orthorhombic Ca₂MgPd₂ (Immm, orthorhombic), r2SCAN structure, axes a < b < c
functional: HSE06 + Boltzmann transport with a constant relaxation time
remark: the same calculation in r2SCAN missed its lab check on Hall coefficients for a constant mean free path; the mean Hall coefficient's sign depends on the scattering that is assumed
295 K ordinary Hall coeff. (low field, B along a, − for electrons, + for holes): -0.341 ×10⁻¹⁰ m³/C
ordinary low-field Hall coefficient RH for B ∥ b at 295 K (negative for electrons): -1.01 ×10⁻¹⁰ m³/C
weak-field ordinary Hall constant at 295 K for a c-axis field (positive if hole-like): 0.040 ×10⁻¹⁰ m³/C
orientation-averaged normal Hall coefficient at 295 K (low field, negative for n-type conduction): -0.436 ×10⁻¹⁰ m³/C

LuAuGe (P63mc), r2SCAN structure
functional: PBEsol + Boltzmann transport with a constant relaxation time
remark: the same calculation in r2SCAN missed its lab check on Hall coefficients for a constant mean free path; the mean Hall coefficient's sign depends on the scattering that is assumed
295 K ordinary Hall coeff. (low field, B along a, − for electrons, + for holes): 55.8 ×10⁻¹⁰ m³/C
weak-field ordinary Hall constant at 295 K for a c-axis field (positive if hole-like): 70.1 ×10⁻¹⁰ m³/C
orientation-averaged normal Hall coefficient at 295 K (low field, negative for n-type conduction): 60.6 ×10⁻¹⁰ m³/C

orthorhombic LuRuB₂ (Pnma, orthorhombic), r2SCAN structure, axes b < a < c
functional: r2SCAN + Boltzmann transport with a constant relaxation time
remark: this method missed its lab check on Hall coefficients for a constant mean free path
295 K ordinary Hall coeff. (low field, B along a, − for electrons, + for holes): 2.92 ×10⁻¹⁰ m³/C
ordinary low-field Hall coefficient RH for B ∥ b at 295 K (negative for electrons): 4.85 ×10⁻¹⁰ m³/C
weak-field ordinary Hall constant at 295 K for a c-axis field (positive if hole-like): 4.60 ×10⁻¹⁰ m³/C
orientation-averaged normal Hall coefficient at 295 K (low field, negative for n-type conduction): 4.13 ×10⁻¹⁰ m³/C

tetragonal LaCoSi₃ (I4mm, tetragonal), r2SCAN structure
functional: r2SCAN + Boltzmann transport with a constant mean free path
remark: this method missed its lab check; the bands' parts of the mean Hall coefficient nearly cancel, so unequal scattering could change even its sign
295 K ordinary Hall coeff. (low field, B along a, − for electrons, + for holes): 0.791 ×10⁻¹⁰ m³/C
weak-field ordinary Hall constant at 295 K for a c-axis field (positive if hole-like): 0.697 ×10⁻¹⁰ m³/C
orientation-averaged normal Hall coefficient at 295 K (low field, negative for n-type conduction): 0.760 ×10⁻¹⁰ m³/C

1H-CaAlSi (P-6m2, hexagonal), r2SCAN structure
functional: PBEsol + Boltzmann transport with a constant mean free path
remark: the same calculation in r2SCAN missed its lab check; the mean Hall coefficient's sign depends on the scattering that is assumed
295 K ordinary Hall coeff. (low field, B along a, − for electrons, + for holes): -1.02 ×10⁻¹⁰ m³/C
weak-field ordinary Hall constant at 295 K for a c-axis field (positive if hole-like): -1.35 ×10⁻¹⁰ m³/C
orientation-averaged normal Hall coefficient at 295 K (low field, negative for n-type conduction): -1.13 ×10⁻¹⁰ m³/C

orthorhombic Ta₃B₄ (Immm, orthorhombic), r2SCAN structure, axes a < b < c
functional: HSE06 + Boltzmann transport with a constant mean free path
remark: the same calculation in r2SCAN missed its lab check; a component's sign depends on the scattering that is assumed
295 K ordinary Hall coeff. (low field, B along a, − for electrons, + for holes): -2.10 ×10⁻¹⁰ m³/C
ordinary low-field Hall coefficient RH for B ∥ b at 295 K (negative for electrons): 0.277 ×10⁻¹⁰ m³/C
weak-field ordinary Hall constant at 295 K for a c-axis field (positive if hole-like): -1.57 ×10⁻¹⁰ m³/C
orientation-averaged normal Hall coefficient at 295 K (low field, negative for n-type conduction): -1.13 ×10⁻¹⁰ m³/C

Y4PtGa12 (Im-3m), r2SCAN structure
functional: PBEsol + Boltzmann transport with a constant mean free path
remark: the same calculation in r2SCAN missed its lab check
normal Hall coefficient at 295 K (low field, negative for n-type conduction): 4.97 ×10⁻¹⁰ m³/C

hexagonal LiB (P6₃/mmc, hexagonal), r2SCAN structure
functional: LAK + Boltzmann transport with a constant mean free path
remark: the same calculation in r2SCAN missed its lab check; the lattice has imaginary phonons at 295 K in one or more functionals; the mean Hall coefficient's sign depends on the scattering that is assumed; so anisotropic that a polycrystal's value can lie far from the mean
295 K ordinary Hall coeff. (low field, B along a, − for electrons, + for holes): -5.77 ×10⁻¹⁰ m³/C
weak-field ordinary Hall constant at 295 K for a c-axis field (positive if hole-like): 0.520 ×10⁻¹⁰ m³/C
orientation-averaged normal Hall coefficient at 295 K (low field, negative for n-type conduction): -3.68 ×10⁻¹⁰ m³/C

trigonal LaGeI (P-3m1, trigonal), r2SCAN structure
functional: r2SCAN with spin–orbit coupling + Boltzmann transport with a constant mean free path
remark: the same calculation in r2SCAN missed its lab check; without dispersion, so weakly bound layers or chains may lie too far apart; so anisotropic that a polycrystal's value can lie far from the mean; numerically unsure, as it hardly conducts in one direction
295 K ordinary Hall coeff. (low field, B along a, − for electrons, + for holes): -32.2 ×10⁻¹⁰ m³/C
weak-field ordinary Hall constant at 295 K for a c-axis field (positive if hole-like): -16.6 ×10⁻¹⁰ m³/C
orientation-averaged normal Hall coefficient at 295 K (low field, negative for n-type conduction): -27.0 ×10⁻¹⁰ m³/C

hexagonal Y₃Ni₇B₂ (P6₃/mmc, hexagonal), r2SCAN structure
functional: LAK + Boltzmann transport with a constant mean free path
remark: the same calculation in r2SCAN missed its lab check
295 K ordinary Hall coeff. (low field, B along a, − for electrons, + for holes): -4.32 ×10⁻¹⁰ m³/C
weak-field ordinary Hall constant at 295 K for a c-axis field (positive if hole-like): -4.96 ×10⁻¹⁰ m³/C
orientation-averaged normal Hall coefficient at 295 K (low field, negative for n-type conduction): -4.53 ×10⁻¹⁰ m³/C

hexagonal BaMo₃Se₃ (P6₃/m, hexagonal), r2SCAN structure
functional: r2SCAN with spin–orbit coupling + Boltzmann transport with a constant relaxation time
remark: the same calculation in r2SCAN missed its lab check on Hall coefficients for a constant mean free path; the mean Hall coefficient's sign depends on the scattering that is assumed; may not be converged; so anisotropic that a polycrystal's value can lie far from the mean
295 K ordinary Hall coeff. (low field, B along a, − for electrons, + for holes): -3.03 ×10⁻¹⁰ m³/C
weak-field ordinary Hall constant at 295 K for a c-axis field (positive if hole-like): 51.4 ×10⁻¹⁰ m³/C
orientation-averaged normal Hall coefficient at 295 K (low field, negative for n-type conduction): 15.1 ×10⁻¹⁰ m³/C

orthorhombic TaPt₃ (Pmmn, orthorhombic), r2SCAN structure, axes a < c < b
functional: HSE06 + Boltzmann transport with a constant mean free path
remark: the same calculation in r2SCAN missed its lab check; so anisotropic that a polycrystal's value can lie far from the mean
295 K ordinary Hall coeff. (low field, B along a, − for electrons, + for holes): 4.82 ×10⁻¹⁰ m³/C
ordinary low-field Hall coefficient RH for B ∥ b at 295 K (negative for electrons): -0.203 ×10⁻¹⁰ m³/C
weak-field ordinary Hall constant at 295 K for a c-axis field (positive if hole-like): 1.28 ×10⁻¹⁰ m³/C
orientation-averaged normal Hall coefficient at 295 K (low field, negative for n-type conduction): 1.97 ×10⁻¹⁰ m³/C